{"formula": "orthorhombic ordered Al0.75Ga0.25Sb0.5As0.5", "sg": "Fmm2", "case": "+1.6% biaxial strain in (001), no Poisson relaxation", "xc": "LAK", "hole mass (harmonic mean over directions) [m_e]": 0.183}
{"formula": "CrS2", "sg": "P-3m1", "case": "+2.4% uniaxial strain along [1-100]", "xc": "rev-vdW-DF2", "volume [Å³/atom]": 17}
{"formula": "trigonal TiHf2Se4Te2", "sg": "P3m1", "case": "+1.6% (0001) biaxial strain", "xc": "r2SCAN+D3(BJ)", "strain normal to the (0001) plane [%]": -0.773}
{"formula": "orthorhombic PdPtCo2", "sg": "Pmmm", "case": "+1.5% (001) biaxial strain", "xc": "PBEsol", "volume [Å³/atom]": 13}
{"formula": "TiSiC2", "sg": "R3m", "xc": "MACE-MPA-0 (machine-learned potential)", "elastic constant C44 [GPa]": 57.38, "Poisson's ratio (Hill average)": 0.334}
{"formula": "orthorhombic ordered In0.75Ga0.25S", "sg": "Cmmm", "xc": "r²SCAN", "volume [Å³/atom]": 22}
{"formula": "orthorhombic NiIrGe", "sg": "Amm2", "xc": "r²SCAN", "energy of formation [eV/atom]": -0.1}
{"formula": "ordered ZrSe1.5Te0.5", "case": "two-dimensional crystal, using the W2Se3Te cell parameters", "xc": "PBE", "density of states at the Fermi level [states/eV per atom]": 0.591}